gas-phase reaction SiMe(NH2)3 → SiMe(NH2)2 + NH2 by a collision-limit estimate on ωB97M-V//PBE0-D3(BJ) (remark: not checked against measurements) -> log₁₀ of the upper-bound high-pressure-limit rate coefficient in s⁻¹ at 200 °C -32.9, log₁₀ of the upper-bound high-pressure-limit rate coefficient in s⁻¹ at 300 °C -23.8, log₁₀ of the upper-bound high-pressure-limit rate coefficient in s⁻¹ at 400 °C -17.4
nickel monoaluminide (Pm-3m), Al randomly substituted for Ni, Ni-site fraction 6%, overall site fraction 2.8/100, no phonons, direction-averaged by LDA + Kubo-Greenwood on PBEsol geometries (remark: not checked against measurements) -> residual electrical resistivity 6.2 μΩ cm, residual resistivity per unit defect concentration 2.2 μΩ cm per % of sites
free pair of neutral beryllium and manganese atoms, lowest electronic state found, head-on collision, vs. center-of-mass energy by scalar-relativistic CCSD(T) (remark: not checked against measurements) -> distance of closest approach r0 at E = 3000 eV 0.1709 Å
bare Cu(111), reaction HfCp(NMe2)3 → C11H22HfN3* + H* (by C-H scission; HfCp(NMe2)3 = (cyclopentadienyl)tris(dimethylamido)hafnium) at a full inhibitor layer of CF3COOH (bound by CF3COOH → C2O2F3* + ½ H2; 6.1 per nm²), less one molecule per cell,, 1.48 nm² cell by r2SCAN+rVV10 (remark: not checked against measurements; an unconfirmed saddle; the inhibitors move aside, over an unknown barrier) -> transition-state level, with the zero of energy at the separated reactants -0.06 eV, shift of the transition-state energy by the inhibitor, inhibited less uninhibited surface, each at its best site 0.58 eV
Pb2ZrTiO6 (R3m), interstitial P by hybrid DFT (HSE06) (remark: a lower state may be missing; an unsure finite-size correction; the host's gap is unsure; this method missed its lab check) -> (5+/3+) defect level above the top of the valence band 1.99 eV, (5+/3+) defect level below the bottom of the conduction band 1.94 eV
ruthenium (P63/mmc), B(i) center, lowest-energy site, B coordinated by 6 Ru, B from B2H6 with H2 released by r2SCAN+rVV10 on rescaled r2SCAN geometries (remark: the same calculation in r2SCAN missed its lab check on heats of solution) -> solution energy without ZPE correction 1.05 eV, E_sol incl. r2SCAN ZPE 0.74 eV
the gas-phase dissociative electron attachment e⁻ + BuPO3H2 → CH2CH2P(O)(OH)2⁻ (rearranged) + C2H5, parent molecule: butylphosphonic acid by CCSD(T)//ωB97X-D3(BJ) (remark: not checked against measurements) -> 0 K thermochemical threshold energy 0.27 eV
LaPdHg (P-62m), relaxed using the r2SCAN functional by HSE06 + Boltzmann transport with a constant mean free path (remark: the same calculation in r2SCAN missed its lab check) -> ordinary Hall coefficient R0 at 295 K in a weak field parallel to a (negative for electron-like carriers) 0.896 ×10⁻¹⁰ m³/C, ordinary part of the weak-field Hall coefficient at 295 K for H//c (RH < 0 if electron-like) -2.44 ×10⁻¹⁰ m³/C, 295 K ordinary Hall coeff. (low field, avg. over directions, − for electrons, + for holes) -0.214 ×10⁻¹⁰ m³/C
missing O atom with Cl added, near the boundary of amorphous SiO2 on amorphous InGaZnO4, 6.4 angstroms inside the InGaZnO4 (amorphous) from interface 1 by DFT (r2SCAN) (remark: one site in one model; a nearby site is lower; a lower state of another sort isn't counted; a lower structure may be missing; not checked against measurements) -> dissociation energy for release of a free Cl atom, EF = E_VBM of a-InGaZnO4 1.80 eV, E_bind of Cl (isolated-atom reference, positive = stable against loss of the atom), EF at mid-gap of amorphous InGaZnO4 2.56 eV, energy required to remove the Cl atom to a free atom, with the Fermi level at the CBM of amorphous InGaZnO4 3.32 eV
bare Ir(111), surface Ir atom (bonded to 9 Ir, and to Cl of the adsorbate; level with the adsorbate-free surface's top heavy atom; one of 4 alike) beside reacted InCl3 (split into Cl2In (on Ir) and Cl (on Ir)), coverage 0.98 per nm² by r2SCAN ΔSCF on r2SCAN+rVV10 geometries (remark: its lab check passed, but had no case like this; other products may be lower) -> Ir 4f7/2 BE (vs. EF, one-point calibration to experiment) 60.48 eV, Ir 4f7/2 core-level shift with respect to the substrate line -0.33 eV, Ir 4f7/2 initial-state shift vs. the substrate line -0.34 eV, Ir 4f7/2 final-state shift vs. the substrate line 0.01 eV
reaction WOCl4(AsH3)(g) + e⁻ → WOCl4(g) + AsH3⁺(g) + 2e⁻ by PBE0-D3(BJ)//ωB97X-D3(BJ) (remark: not checked against measurements) -> 0 K thermochemical threshold energy 10.07 eV
dissociation step *Zn(C2H5)2 → *Zn(C2H5) + *C2H5 on Cl/Rh(111) with 6.0 Cl atoms per nm² already on the surface, simulation cell of 1.01 nm² in the surface plane by RPBE//rev-vdW-DF2 (remark: the reactant is unbound in this method, so this means little) -> forward barrier Ea,fwd, referenced to the adsorbed reactant 0.16 eV
ScOs2 (P63/mmc) by PBEsol + Boltzmann transport (remark: the same calculation in r2SCAN missed its lab check; the mean free path is too short for Boltzmann transport to be reliable) -> electron mean free path λ along a at 295 K, from the ρλ product and the phonon-limited resistivity 1.86 nm, electron mean free path λ along c at 295 K, from the ρλ product and the phonon-limited resistivity 1.90 nm, electron mean free path along [100], weighted by contribution to the current, at 295 K 2.17 nm, current-weighted electron MFP along c at 295 K 2.12 nm
α-quartz silica (P3221), Ga(Si)–H(i) complex, charge 0, atom: O with 1 H at 0.98 Å, 1 Si at 1.68 Å and 1 Ga at 1.99 Å, 1.0 Å from the defect by HSE06 ΔSCF on r2SCAN geometries (remark: such values missed their lab check) -> O 1s core-level shift relative to the perfect crystal 1.80 eV
the gas-phase reaction PH2(NHMe) → PH2 + NHMe by r2SCAN-D4//PBE0-D3(BJ) (remark: not checked against measurements) -> BDE_298 273.5 kJ/mol
Al-doped m-HfO2 (P21/c), 6.25 cat% Al, with 1.56% compensating O vacancies, εxx = εyy = -1% referred to the polar phase's (001) plane, this phase's own lowest-energy orientation, one SQS realization, Hf30Al2O63 by HSE06 on r2SCAN+rVV10 geometries (remark: not checked against measurements) -> total energy difference with respect to the Pca2_1 ferroelectric film -51.1 meV per formula unit
amorphous Al2O3 with 7.2 OH per 100 Å² of surface, reaction C3H7Cl2OSi* + H* → C3H8Cl2OSi at a full inhibitor layer of trichloro(propyl)silane (bound by Si(nPr)Cl3 + H* → SiC3H7Cl2* + HCl; 2.7 per nm²), lateral cell area: 1.11 nm² by r2SCAN+rVV10 (remark: one patch of a glass that a learned potential made; the slab has a lower form) -> Bader partial charge on the reacting Al atom in the transition-state structure 2.59 e, Bader partial charge on the reacting H atom in the transition-state structure 0.64 e
substitutional tungsten on the selenium sublattice of an unsupported 2H-WSe2 monolayer at 4% tensile biaxial strain by dielectric-dependent range-separated hybrid r2SCAN (remark: such values missed their lab check) -> (2+/+) defect level above the top of the valence band -0.22 eV, (2+/+) defect level below the bottom of the conduction band 2.18 eV, CTL (+2/+1) w.r.t. vacuum -6.07 eV, (+/0) defect level above the top of the valence band 0.63 eV, (+/0) defect level below the bottom of the conduction band 1.32 eV, CTL (+1/0) w.r.t. vacuum -5.21 eV
Li7Sn2 (Cmmm), r2SCAN structure, axes c < a < b by DFT-PBEsol -> mean Fermi velocity vF 5.67 ×10⁵ m/s
[Ru(C2H3N3)(H2O)5]2+ = [Ru(C2H2N3)(H2O)5]+ + H+ (aqueous), ligand, in any protonation state: 1,2,4-triazole by ωB97M-V/SMD//B3LYP-D4 with 12 explicit outer waters plus a DLPNO-CCSD(T) correction found without them (remark: the same calculation in ωB97M-V/SMD missed its lab check; the method's mean absolute error on like measurements is 1.9 log units) -> acid dissociation constant (pKa) at 25 °C 5.2
CsCl-type MgAu, (110) single crystal, transport along [001], fully diffuse surface scattering (p = 0) by r2SCAN + a Boltzmann size-effect model (remark: not checked against measurements; its bulk resistivity comes from a calculation that missed its lab check) -> resistivity of a 5 nm wide square wire at 295 K 19.2 μΩ cm, resistivity of a 10 nm wide square wire at 295 K 12.6 μΩ cm, resistivity of a 20 nm wide square wire at 295 K 9.22 μΩ cm
a-Si3N4 with 4.3 NH2/nm² and 4.3 NH/nm², reaction [CHO2]* + MoO2Cl2 → Cl* + [CHO2]MoO2Cl at a full inhibitor layer of HCOOH (bound by HCOOH + NH2* → CHO2* + NH3; 4.3 per nm²), less one molecule per cell,, A = 1.16 nm², P = 10 Pa by transition-state theory on HSE06-D3(BJ)//r2SCAN+rVV10 (remark: not checked against measurements; an unconfirmed saddle; its edge-sharing tetrahedra may be unusually reactive; one patch of a glass that a learned potential made; the slab has a lower form; with estimated vibrations) -> log10 k_fwd (k_fwd in s⁻¹, adsorbed reactant) at 400 °C -0.3
wurtzite GaN (P63mc), interstitial B, charge +3 by HSE06 (partly with r2SCAN force constants) + T-matrix (remark: not checked against measurements; the defect's scattering is probably a little low; a weak resonance can come from the cell's size; from a small supercell, whose images affect the defect strongly) -> resonance frequency for phonon scattering 2.2 THz
amorphous Ga-Zn oxide (Ga:Zn = 2:1), Ga atom (bonded to 5 O at 1.86 to 2.01 Å), defect-free, quenched sample 1 by HSE06 on r2SCAN geometries (remark: such values missed their lab check; a learned potential made the glass; the sign means little, as η is near 1) -> ⁷¹Ga quadrupole coupling constant (C_Q) -14.4 MHz